Computed values

With r²SCAN+rVV10, we obtain for cubic KMgF3(100) on a tetragonal BaMoO4(001) substrate an interfacial work of separation of 0.887 J m⁻², a minimum distance across the interface d_min of 2.16 Å and an interface dipole potential step ΔV of 0.551 eV.
With r²SCAN+rVV10 with HSE06 band edges, we obtain for cubic Ar(100)/orthorhombic Rb2PtS2(001) a hole barrier from Ar into Rb2PtS2 of -8.54 eV and an electron barrier from Rb2PtS2 into Ar of -0.541 eV.
Calculations on an isolated Ni solute atom in hexagonal ZrReSi (space group P-62m, No. 189) with r2SCAN yield a Si-site substitutional solution enthalpy of Ni of 0.94 eV, a solution energy of Ni on the Si site at saturation of 1.64 eV and a relaxation volume of Ni on the Si site of -0.2 Å3.
Calculations on cubic K(110) on a cubic LaMg2(100) substrate, coincidence cell 2 with r²SCAN+rVV10 yield an interfacial work of separation of 0.680 J m⁻², a minimum distance across the interface d_min of 3.62 Å and a ΔΦ (K relative to LaMg2) of -1.08 eV.
With r2SCAN, we obtain for Mo5B6 (space group Cmmm) a ΔE_f of -0.5 eV/atom.
With r2SCAN, we obtain for hexagonal Sc3MgO (space group P63/mmc, No. 194) a −ΔE for reaction with Mg(s) of 0.03 eV per Mg atom and a first-stage gravimetric Mg uptake capacity of 83.2 %.
Calculations on hexagonal HoZrPt (space group P-62m, No. 189) with r2SCAN yield a volume of 23 Å³ per atom.
Calculations on hexagonal Dy(10-10) deposited on cubic LiF(100) with r²SCAN+rVV10 with HSE06 band edges (remark: this method failed a lab check: a barrier's change between two metals on one substrate; 4f levels left out) yield an electron barrier height of 4.06 eV and a hole barrier height of 7.79 eV.